Task: estimate the PBE+D3 result for tetragonal Na$_{2}$Ag$_{2}$SeTe [P4mm].
Answer: calculated band gap E$_{g}$ 0.27 eV

Q: What does GW (G0W0@PBE) give for monoclinic GeTi$_{3}$O$_{8}$ [P2/m]?
A: The calculated band gap E$_{g}$ is 3.10 eV.

Task: estimate the GW (G0W0@PBEsol) result for wurtzite MgTe (uniaxial strain ε = +2.4% along [0001]).
Answer: calculated band gap E$_{g}$ 3.38 eV
When unstrained MgTe (β, wurtzite, P63mc) is measured, the band gap is 3.49 eV (direct).

Q: What does GW (G0W0@PBE) give for wurtzite AlAs [P6$_{3}$mc]?
A: The calculated band gap E$_{g}$ is 2.30 eV.
As measured, AlAs (zinc blende, F-43m) has a band gap of 2.15 eV (300 K, indirect).

Task: estimate the DFT (LDA) result for cubic InMo$_{3}$ [Fm$\bar{3}$m].
Answer: calculated band gap E$_{g}$ 0.00 eV

Q: What does r2SCAN+rVV10 give for trigonal GaAlAs$_{2}$ [P3m1] (under biaxial strain of -0.75% in the (0001) plane)?
A: The calculated band gap E$_{g}$ is 1.33 eV.

Task: estimate the DFT (LDA) result for GeSnC2 [R3m] (+2.4% uniaxial strain along [0001]).
Answer: calculated band gap E$_{g}$ 0.00 eV

Task: estimate the DFT (r2SCAN) result for MnIrAl2 [P4/mmm] (on the lattice of MnNiAl2).
Answer: calculated band gap E$_{g}$ 0.00 eV